Computed values

compound; system; functional; remark; net Hirshfeld spin moment on the cluster [μB]
a 4-atom Ru cluster on bare GaN(10-10); lowest heaped or upright form; r2SCAN+rVV10; its magnetic state differs between methods; 7.9